Simulation summary

- rock salt germanium carbide, (001) face, 10.8 Å film: r²SCAN+D3(BJ) electron work function 4.59 eV
- MnNiZn₂ (P4/mmm), (110) face, 7.4 Å film: LDA electron work function 4.75 eV